compound; space group; system; method; result
rhombohedral InTlSe₂; R3m; temperature: 600, doping: 19; scattering in proportion to the density of states in r2SCAN with spin-orbit coupling; "Seebeck coefficient at 600 K and an electron concentration of 10¹⁹ cm⁻³ (scattering rate proportional to the DOS) -273 μV K⁻¹; thermoelectric power for 10¹⁹ holes/cm³ at 600 K in the DOS scattering model 326 μV K⁻¹"
Föppl-structure Li₂O₂; -; -; DFT-r2SCAN; "G 57 GPa; Young's modulus 139 GPa"
hexagonal Y₅Si₃; P6₃/mcm; -; DFT-r2SCAN; Fermi speed 2.28 10⁵ m/s
tetragonal BiMgCa₂H₄; P4/mmm; -; DFT-PBE; volume per atom 15.7 A^3/atom
orthorhombic Ga₃SbP₂; Imm2; -; a calculation of effective masses (r2SCAN on HSE06's structure, without spin-orbit coupling); "mh* along the lightest direction 0.10 mₑ; hole effective mass in the heaviest direction 11.83 mₑ; VB1–VB2 splitting at the VBM 0.42 eV; minimum energy separation to the next conduction band for states near the CBM 0.01 eV; minimum splitting between the top two valence bands near the VBM 0.34 eV; mean m* of the heavier charge carrier (r²SCAN) 0.25 mₑ"
trigonal TaLaSiO₆; P312; -; DFT-r2SCAN; formation enthalpy -3.26 eV/atom
tetragonal BeCaSrN₂; P4/mmm; -; DFT-r2SCAN; "theoretical density 3.43 g/cm3; E_hull (compound itself excluded from the hull) 34 meV per atom; cohesive energy 4.48 eV/atom"
CdI2-type NiTe₂; -; -; DFT-PBEsol; "electron-phonon resistivity at 300 K along the direction of highest conductivity 17.97 micro-ohm cm; ratio of the largest to the smallest principal resistivity 1.07; ρph(77 K) from Ziman's resistivity formula 3.55 micro-ohm cm; phonon-limited (1/ρ)(dρ/dT) at T = 300 K 0.35 % per K; Drude scattering time τ at 300 K 9.2 fs; DFT-PBEsol intraband plasma frequency 5.38 eV"
petedunnite (ZnCaSi₂O₆); C2/c; -; r2SCAN+rVV10; net spin moment 0.00 μB per atom
monoclinic AlGaO₃; C2/m; -; r2SCAN, averaged at 300 K; average effective mass of holes 3.49 mₑ
orthorhombic CdI₂; Pnma; -; r2SCAN+rVV10; net spin moment 0.00 μB per atom
FeB-type PtY; -; -; DFT-r2SCAN; net spin moment 0.00 μB per atom